- NbWS4, freestanding sheet, in-plane strain: +1%, biaxial: DFT (PBEsol) work function 5.97 eV
- ZrSnS2Se2, freestanding sheet: RPBE (remark: doubtful) work function 6.16 eV
- Zr2MoTiSe8, sheet: HSE06 hybrid DFT (remark: doubtful: this k-mesh is coarse for a metal) work function 5.42 eV
- HfSnSe4, freestanding sheet, in-plane strain: -0.5%, biaxial: DFT (PBE) work function 5.73 eV
- TaSe2, freestanding sheet: DFT (PBE) work function 4.70 eV
- BiTaSe4, freestanding sheet, in-plane uniaxial ε = +1%, ⊥ shortest lattice translation: DFT (PBE) work function 5.51 eV
- Ga2SeTe2, freestanding sheet, lattice parameters set to Sb2SeTe2 values: r2SCAN meta-GGA (remark: doubtful) work function 6.06 eV
- RuO2, freestanding sheet: DFT-LDA work function 6.41 eV
- LuLaTe6, freestanding sheet, in-plane strain: -1.5%, biaxial: DFT (PBE) (remark: doubtful) work function 4.80 eV
- TaTe2, freestanding sheet: DFT (PBEsol) work function 4.96 eV
- MgP2ZrS6, freestanding sheet, lattice parameters set to MgP2TiS6 values: r2SCAN meta-GGA (remark: doubtful: the cells may be in different spin or electronic states, so their differences needn't come from the stated change) work function 4.08 eV
- NbMoTe4, sheet, +1% biaxial strain in its plane: r2SCAN meta-GGA work function 5.03 eV
- HfPbSe2Te2, freestanding sheet, lattice parameters set to HfSnSe2Te2 values: DFT-LDA (remark: doubtful) work function 5.12 eV
- WSe2, freestanding sheet, uniaxially strained in-plane by +6%, normal to a shortest lattice vector, remaining dimensions unchanged: r2SCAN meta-GGA work function 5.07 eV
- NiPS3, freestanding sheet, in-plane strain: +4.5%, biaxial: DFT (PBEsol) (remark: doubtful) work function 5.28 eV
- MoReS4, freestanding sheet: DFT-LDA work function 4.71 eV
- AuGaSSe, freestanding sheet: rSCAN (remark: doubtful) work function 5.56 eV
- NbWTe4, sheet: r2SCAN+rVV10 work function 5.09 eV
- NiO, freestanding sheet, in-plane strain: +2%, biaxial: MS2 work function 4.84 eV
- SnSTe, freestanding sheet: DFT-LDA (remark: doubtful) work function 5.98 eV
- SnGeBi4Se8, sheet, +2% biaxial strain in its plane: HSE06+D3(BJ) (remark: doubtful: the step to a band edge, which was taken from another method's bands, may not hold here) work function 5.93 eV
- CuSnO2, sheet: PBE+D3(BJ) work function 4.91 eV
- AsVSe4, freestanding sheet, lattice parameters set to AsNbSe4 values: DFT (PBEsol) (remark: doubtful) work function 5.27 eV
- NbSe2, freestanding sheet: DFT (PBE) work function 5.52 eV